formula  space group  theory  net magnetic moment μ [μB/atom]
Si2O3(OH)2·2H2O  Pna21  r²SCAN+rVV10  0.00
beryllium hafnium sulfide Be2HfS4  P-3m1  r²SCAN+rVV10  0.00
3R-NbSe2  R3m  DFT-PBE  0.00
TlH2PO4  P1  optB86b-vdW  0.00